{"formula": "InF3(01-12)", "case": "reaction In(hfac)2* + F* + Hhfac(g) → In(hfac)3* + HF(g) at a top In atom (originally bonded to 6 F), 1.17 nm² cell", "xc": "ωB97M-V//r2SCAN+rVV10", "remark": "not checked against measurements; a state may be metastable; crowded by its periodic images", "ligand-uptake reaction energy [eV]": 0.14}
{"formula": "(010)-oriented YF3 surface", "case": "reaction Y* + F* + Si(CH3)3(OCH3)(g) → Y(OCH3)* + SiF(CH3)3(g) at a top Y atom (originally bonded to 8 F), 1.66 nm² supercell", "xc": "r2SCAN+rVV10", "remark": "not checked against measurements", "ligand-uptake reaction energy [eV]": -0.03}
{"formula": "α-AlF3(01-12) with one extra AlF3 formula unit", "case": "reaction Al* + F* + HNMe2(g) → Al(NMe2)* + HF(g) at the added Al atom (originally bonded to 5 F), 1.92 nm² supercell", "xc": "rev-vdW-DF2//r2SCAN+rVV10", "remark": "not checked against measurements", "ligand-uptake reaction energy [eV]": 0.32}
{"formula": "GaF3(01-12) at its sixfold site", "case": "reaction GaCl* + F* + SiCl4(g) → GaCl2* + SiFCl3(g) at a top Ga atom (originally bonded to 6 F), 2.01 nm² cell", "xc": "HSE06-D3(BJ)//r2SCAN+rVV10", "remark": "not checked against measurements; a state may be metastable", "ligand-uptake reaction energy [eV]": -0.30}
{"formula": "(10-14)-oriented NiCl2 surface", "case": "reaction NiI* + Cl* + HI(g) → NiI2* + HCl(g) at a top Ni atom (originally bonded to 5 Cl), 1.44 nm² supercell", "xc": "RPBE//r2SCAN+rVV10", "remark": "not checked against measurements", "ligand-uptake reaction energy [eV]": -0.06}
{"formula": "fluorinated β-Ga2O3(010), θ(F) = 11.6 nm⁻²", "case": "reaction Ga(tfac)* + F* + Htfac(g) → Ga(tfac)2* + HF(g) (tfac = trifluoroacetylacetonate) at a top Ga atom (originally bonded to 3 F and 2 O), 1.37 nm² supercell", "xc": "HSE06-D3(BJ)//r2SCAN+rVV10", "remark": "not checked against measurements; a state may be metastable; the surface is metastable, as it has a lower form", "ligand-uptake reaction energy [eV]": 0.28}
{"formula": "amorphous HfO2 with 6.7×10¹⁴ F atoms/cm²", "case": "reaction Hf(Me2amd)2* + F* + H(Me2amd)(g) → Hf(Me2amd)3* + HF(g) (Me2amd = N,N'-dimethylacetamidinate) at a top Hf atom (originally bonded to 5 F and 1 O), 1.19 nm² supercell", "xc": "r2SCAN+rVV10", "remark": "not checked against measurements; a state may be metastable; crowded by its periodic images; one patch of a glass that a learned potential made; the surface is metastable, as it has a lower form", "ligand-uptake reaction energy [eV]": 0.16}
{"formula": "amorphous Al2O3 with 7.2 F per nm²", "case": "reaction Al(NMe2)* + F* + Ga(NMe2)3(g) → Al(NMe2)2* + GaF(NMe2)2(g) at a top Al atom (originally bonded to 2 O and 2 F), 1.11 nm² cell", "xc": "ωB97M-V//r2SCAN+rVV10", "remark": "not checked against measurements; a state may be metastable; one patch of a glass that a learned potential made; the surface is metastable, as it has a lower form", "ligand-uptake reaction energy [eV]": 0.51}